Simulation summary

Sn at the Σ11 (332)[1-10] symmetric tilt grain boundary in bcc Mo (one solute atom per 0.93 nm²) was studied in RPBE (remark: the same calculation in r2SCAN missed its lab check), where its segregation energy from a substitutional site in bulk Mo (negative if bound) (most stable site) equals -0.76 eV.

Within RPBE, silver at the coincidence-lattice interface between the (001) faces of Mo and TiN (one solute atom per 0.79 nm², matched at 8:9 surface cells, rotated by 45°, TiN strained by -0.7% and -0.7%) (remark: not checked against measurements; an idealized interface, with no sites tried inside the TiN) is found to have a segregation energy from a substitutional site in bulk Mo (negative if bound) (most stable site) of -2.08 eV.